DFT results

* wurtzite GaN, pair made of a Cd atom occupying a Ga lattice site and a Li interstitial, charge +1, spin 1/2, about Cs symmetry, nucleus: N with 4 Ga at 1.94 to 1.95 Å, 2.98 Å from the atom with the most spin, mean of 2 alike: DD-PBE0 on HSE06 geometries isotropic part of the nitrogen-14 hyperfine tensor 2.17 MHz, nitrogen-14 anisotropic hyperfine parameter (A∥ − a)/2 3.42 MHz, e²Qq/h (¹⁴N) 0.40 MHz, site spin magnetisation (Voronoi-cell integration) 0.062 electrons